Formula  System  Functional  Remark  Result
bare Mo(110)  surface Mo atom (bonded to 10 Mo, and to N of the adsorbate; 0.2 Å above the adsorbate-free surface's top heavy atom; one of 3 alike) beside intact adsorbed Zr(NMe2)4, coverage 0.89 per nm²  PBEsol ΔSCF on r2SCAN+rVV10 geometries  its lab check passed, but had no case like this  binding energy E_b of the molybdenum 3d5/2 level with respect to the Fermi energy after calibration to one experimental line 227.81 eV; Mo 3d5/2 binding energy shift relative to the substrate peak -0.09 eV
hydrogen-terminated 4H-SiC(0001) with a single Si–H bond on every outermost Si atom  Mo atom (in ClMoO2; bonded to 2 O and Cl, and to Si of the surface) of the adsorbed product of the step Si-H* + MoO2Cl2 → Si-MoO2Cl* + HCl, coverage = 1.02/nm2  PBEsol ΔSCF on r2SCAN+rVV10 geometries  its lab check passed, but had no case like this; its calibration, in a metal, may not carry over; the product may have lower forms; less sure, as electrons probably drifted into a level that the hole pulls down; less sure for a transition metal in a compound  binding energy E_b of the molybdenum 3d5/2 level with respect to the vacuum level of the surface without adsorbates (calibrated to one measured line) 236.22 eV
clean Co(0001)  Mo atom (in C5MoO5; bonded to 5 C and O, and to 2 Co of the surface) of reacted Mo(CO)6 (split into C5MoO5 (on Co) and CO (on Co)), coverage = 1.19/nm2  r2SCAN ΔSCF on r2SCAN+rVV10 geometries  its lab check passed, but had no case like this; its calibration, in a metal, may not carry over; other products may be lower; less sure for a transition metal in a compound  binding energy E_b of the molybdenum 3d5/2 level with respect to the Fermi energy after calibration to one experimental line 227.84 eV
SiO2(101) (α-cristobalite, single SiOH: 4.9 nm⁻²)  Mo atom (in C8H19MoN2; bonded to H and 2 N, and to O of the surface) of the adsorbed product of the step O-Mo(NtBu)2(NMe2)* → O-MoH(NtBu)2* + MeN=CH2 (earlier: Mo(NtBu)2(NMe2)2 binds at O-H and loses NMe2 as HNMe2), coverage = 0.61/nm2  r2SCAN ΔSCF on r2SCAN+rVV10 geometries  its lab check passed, but had no case like this; its calibration, in a metal, may not carry over; the product may have lower forms; less sure for a transition metal in a compound  binding energy E_b of the molybdenum 3d5/2 level with respect to the vacuum level of the surface without adsorbates (calibrated to one measured line) 235.95 eV
bare NiSi(010), in the setting Pnma, whose b is the shortest axis  Mo atom (bonded to 5 Cl, and to 2 Si of the surface) of intact adsorbed MoCl5, coverage 0.89 per nm²  r2SCAN ΔSCF on r2SCAN+rVV10 geometries  its lab check passed, but had no case like this; the thin slab distorts; the surface is metastable, as it has a lower form; partly dissociated, with a bond stretched by over 18%; its calibration, in a metal, may not carry over; at best metastable, as a reacted form is lower; about the mean of a spin-split line; less sure for a transition metal in a compound  binding energy E_b of the molybdenum 3d5/2 level with respect to the Fermi energy after calibration to one experimental line 228.59 eV
Mo(110)/m-HfO2(010)/Mo(110) stack with 5.6 extra O atoms per nm²  Mo atom (bonded to 2 O at 2.16 to 2.47 Å and 9 Mo at 2.60 to 3.17 Å; in the electrode's outer plane) in a stack  PBEsol ΔSCF on r2SCAN geometries  atoms' shifts narrowly missed their lab check; one small model of the interface  binding energy of the molybdenum 3d5/2 core level from the Fermi energy, calibrated using one experimental line 228.14 eV; Mo 3d binding energy shift relative to the average peak position in the electrode interior -0.04 eV; initial-state shift ΔE_B of the Mo 3d level relative to its mean in the interior of the electrode 0.14 eV; screening part of the Mo 3d XPS chemical shift, measured from the mean peak position inside the electrode -0.18 eV